DFT results

Q: What does MS0 give for Al3BP4 (space group P-4m2)?
A: The E_form is -0.55 eV atom⁻¹.

Q: What does PBEsol give for SrNb2O6 (space group Pbam)?
A: The E_form is -2.92 eV atom⁻¹.

Task: estimate the r2SCAN result for Rh3Ni (space group P-6m2) (remark: not the ground state; doubtful).
Answer: E_form 0.09 eV atom⁻¹

Q: What does PET-OMat-S (machine-learned potential) give for Sc2RuCu2 (space group I4/mmm)?
A: The E_form is -0.42 eV atom⁻¹.

Task: estimate the rVV10 result for ScIn2SbTe6 (space group Pm).
Answer: E_form -0.45 eV atom⁻¹

Task: estimate the HSE06+D3(BJ) result for wurtzite BeS (space group P63mc) (remark: doubtful: it includes the strain energy of another functional's geometry).
Answer: E_form -1.26 eV atom⁻¹
When BeS (F-43m) is measured, the formation enthalpy is -56.1 kcal/mol (298 K).

Task: estimate the PBEsol result for Li3H2F (space group Immm).
Answer: E_form -1.27 eV atom⁻¹

Task: estimate the PET-OMat-S (machine-learned potential) result for Ti2TaCu (space group P4/mmm).
Answer: E_form -0.01 eV atom⁻¹

Task: estimate the r2SCAN result for SnSi2Ge4C (space group Pm).
Answer: E_form 0.34 eV atom⁻¹

Q: What does MS-B86bl give for Zr2TaC3 (space group Immm)?
A: The E_form is -0.85 eV atom⁻¹.

Q: What does HSE06 give for Ti2HfC (space group P63/mmc)?
A: The E_form is -0.53 eV atom⁻¹.

Task: estimate the r2SCAN result for CPb3 (space group P3m1).
Answer: E_form 0.74 eV atom⁻¹

Q: What does WC give for AgNaSn2Cl6 (space group R3)?
A: The E_form is -1.26 eV atom⁻¹.

Q: What does rMS-RPBEl give for PdNiCuSi (space group I-4m2)?
A: The E_form is -0.36 eV atom⁻¹.

Q: What does BEEF-vdW give for ordered In0.5Al0.5Cl3 (space group C2)?
A: The E_form is -1.43 eV atom⁻¹.

Task: estimate the HSE06 result for AgLi2LaP2 (space group P-3m1).
Answer: E_form -0.93 eV atom⁻¹

Task: estimate the PET-OMAD-S (machine-learned potential) result for SrPbBr2Cl2 (space group P-4m2).
Answer: E_form -1.74 eV atom⁻¹

Q: What does rev-vdW-DF2 give for ScAuF4 (space group P4/mmm)?
A: The E_form is -2.63 eV atom⁻¹.

Q: What does SevenNet-l3i5 (machine-learned potential) give for Fe8Co3Ni (space group C2/m)?
A: The E_form is -0.13 eV atom⁻¹.

Task: estimate the r2SCAN result for Rb2P3N3 (space group Fmmm).
Answer: E_form 0.04 eV atom⁻¹

Task: estimate the LAK result for TaV3P2 (space group I4mm) (remark: doubtful: it includes the strain energy of another functional's geometry).
Answer: E_form -0.75 eV atom⁻¹

Task: estimate the PET-MAD-S 1.6 (machine-learned potential) result for CuAgGeS2Te (space group Cm).
Answer: E_form -0.29 eV atom⁻¹

Q: What does LDA give for GeGaAsSe (space group P3m1)?
A: The E_form is -0.27 eV atom⁻¹.

Task: estimate the PBEsol result for Pt2AuAl (space group P4/mmm).
Answer: E_form -0.59 eV atom⁻¹

Task: estimate the r2SCAN+rVV10 result for Ti4MoCo3 (space group P4/mmm) (remark: doubtful: a missing or small moment may come from starting with too little spin, or none).
Answer: E_form -0.24 eV atom⁻¹

Task: estimate the SevenNet-0 (machine-learned potential) result for Nb2Sn (space group Cmmm).
Answer: E_form -0.12 eV atom⁻¹

Q: What does r2SCAN give for W2O3 (space group R-3c)?
A: The E_form is -1.67 eV atom⁻¹.

Q: What does r2SCAN give for NiTiAl2 (space group P3m1)?
A: The E_form is -0.17 eV atom⁻¹.

Task: estimate the HSE06 result for Ti4CN3 (space group Pmmm).
Answer: E_form -1.67 eV atom⁻¹

Task: estimate the r2SCAN-L result for Sb2Se3 (space group P-3m1) (remark: doubtful: it includes the strain energy of another functional's geometry).
Answer: E_form -0.24 eV atom⁻¹
Measurements on Sb2Se3 (Pnma) find a formation enthalpy of -128.7 kJ/mol (298.15 K).

Q: What does HSE06 give for NiSi (space group P4/nmm)?
A: The E_form is -0.48 eV atom⁻¹.
Measurements on NiSi (Pnma) find a formation enthalpy of -89.9 kJ/mol (298 K).

Q: What does PET-OMAD-S (machine-learned potential) give for Nb3CN2 (space group Cm)?
A: The E_form is -1.03 eV atom⁻¹.